crystal; symmetry; system; theory; remark; substitutional energy [eV]
Mn2Ga5; #127; Ti_Mn, 1 out of 12; DFT-r2SCAN; doubtful; -0.91
Mg2SiO4; Fd-3m; Pt substituting for Si, 1 in 8; DFT-HSE06; doubtful: it includes the strain energy of another functional's geometry; 11.32
Ba3Pt4Sn4; I-42m; Sr substituting for Ba, 1 in 9; MACE-MPA-0 (machine-learned potential); -; 0.04
tetragonal Nb4N3; -; Pb_Nb (5-fold site), 1 out of 20; PET-MAD-S 1.6 (machine-learned potential); -; 4.96
rhombohedral LaGaO3; -; Ge_Ga, 1 out of 6; DFT-r2SCAN; -; 3.01
Mg2InBi; #123; Sn_Bi, 1 out of 8; PET-MAD-S 1.6 (machine-learned potential); -; -0.08
ZrTi3N4; #47; Hf_Ti (site 1 of 2), 1 out of 12; MACE-MPA-0 (machine-learned potential); -; -0.23
RbKCuAs; #11; Ba_Rb, 1 out of 8; DFT (LDA); doubtful: it includes the strain energy of another functional's geometry; -0.01
Fe2Co5Ge; #55; Sb_Ge, 1 out of 4; DFT-PBEsol; doubtful: it relaxed to a cell whose proportions differ from the given one's by over 8%; 1.00
SnGe2Si5; P3m1; Co substituting for Si (site 4 of 10), 1 in 30; DFT (LDA); doubtful: it includes the strain energy of another functional's geometry; 1.57
beta-InSe; -; Sn_Se, 1 out of 16; r²SCAN+D3(BJ); doubtful; 3.06
Ra2CdBi2; #15; In_Cd, 1 out of 6; DFT-PBEsol; -; 0.34
hexagonal Mn3Ge; #194; Ag_Ge, 1 out of 6; SevenNet-l3i5 (machine-learned potential); -; 2.63
SnGe5; P63mc; P substituting for Ge (site 4 of 5), 1 in 40; r²SCAN+rVV10; doubtful; 0.51
MoNiCu2; P4mm; Co substituting for Ni, 1 in 8; PET-OMat-S (machine-learned potential); -; 0.34
TaVAl6; P4/mmm; Hf substituting for Ta, 1 in 4; SCAN; doubtful: it includes the strain energy of another functional's geometry; -0.09
SnGe12Si3; #6; B_Ge (site 9 of 12), 1 out of 24; DFT-PBEsol; -; 0.83
TiHf2TaSe8; #10; Te_Se (site 2 of 4), 1 out of 16; HSE06+D3(BJ); doubtful: it includes the strain energy of another functional's geometry; 0.67
orthorhombic Sb2Se3; Pnma; Cl substituting for Se (3-fold site), 1 in 24; r²SCAN+D3(BJ); -; -0.21
keatite (SiO2); #96; Ga_Si (site 1 of 2), 1 out of 12; AM05; doubtful: it includes the strain energy of another functional's geometry; 5.25
β-Nb2C; -; Na_Nb, 1 out of 18; MACE-MPA-0 (machine-learned potential); -; 3.44
La4P3Sb; #47; C_P (site 2 of 2), 1 out of 12; DFT-HSE06; doubtful: it includes the strain energy of another functional's geometry; 5.41
TiTaAl4; I-4m2; Sn substituting for Al (next to 8 Al and 4 Ti), 1 in 16; DFT-r2SCAN; -; 1.09
CaY2Pd; #123; Sc_Y, 1 out of 16; optB88-vdW; doubtful: it includes the strain energy of another functional's geometry; 0.17